{"formula": "polar orthorhombic (Pca21) HfO2 with Sc on 3.12% of the cation sites and Ta on 3.12% of the cation sites", "case": "stress-free, one quasi-random Hf30ScTaO64 cell", "xc": "r²SCAN+rVV10", "remark": "not checked against measurements", "average high-frequency dielectric constant ε_∞": 4.77}
{"formula": "4H-SiC", "sg": "P63mc", "case": "Zn on Si's site, 4H polytype, hexagonal (h) Si site, charge -2", "xc": "DFT-PBEsol", "remark": "from a small supercell, whose images affect the defect strongly", "on-site IFC of Zn (softest axis) [eV/Å²]": 12.4, "on-site force constant of Zn along the intermediate principal axis [eV/Å²]": 13.0, "on-site IFC of Zn (stiffest axis) [eV/Å²]": 13.0}
{"formula": "amorphous In-Ga-Zn-O (In:Ga:Zn = 3:1:2)", "case": "O atom (bonded to 1 In, 1 Ga and 2 Zn; 3.06 Å from the defect) at interstitial H (charge +1; as a hydroxyl; nearest metals Zn at 2.2 Å, Ga at 2.5 Å, Ga at 2.8 Å, Zn at 2.8 Å and In at 3.0 Å)", "xc": "LAK on r²SCAN geometries", "remark": "such values missed their lab check; a learned potential made the glass", "¹⁷O quadrupole coupling C_Q (eQV_zz/h) [MHz]": 2.37}
{"formula": "decomposition of adsorbed SiBrI2 to adsorbed SiBrI and adsorbed I on the silicon-terminated (10-11) face of hexagonal MoSi2", "xc": "harmonic transition-state theory on r²SCAN+rVV10//rev-vdW-DF2", "remark": "the same calculation in rev-vdW-DF2 missed its lab check on barriers; the surface itself rearranges", "log10 of the forward rate constant in s⁻¹ at 200 °C": 11.5, "log10 of the forward rate constant in s⁻¹ at 300 °C": 11.8, "log10 of the forward rate constant in s⁻¹ at 400 °C": 11.9, "log10(k_rev/s⁻¹) at 300 °C, per site at unit coverages": 3.0}